Task: estimate the transition-state theory on rev-vdW-DF2//r2SCAN+rVV10 result for the reaction O-H* + WCl5 → O-WCl4* + HCl at a full inhibitor layer of bis(dimethylamino)dimethylsilane (bound by SiMe2(NMe2)2 + H* → SiC4H12N* + C2H7N; 2.1 per nm²), less one molecule per cell, on amorphous SiO2 with 4.1 OH per nm² (1.45 nm² cell, gas at 10 Pa) (remark: not checked against measurements; one patch of a glass that a learned potential made; the reference layer relaxed to a lower form; the slab has a lower form; with estimated vibrations).
Answer: kB T² d ln k/dT for the reaction from the adsorbed state at 400 °C 1.04 eV, log10 of the forward rate constant from the adsorbed state (s⁻¹) at 400 °C 5.4, log10 of the back-reaction rate constant in s⁻¹ at 400 °C 9.3 and log10 of the reactive sticking coefficient at 400 °C -6.5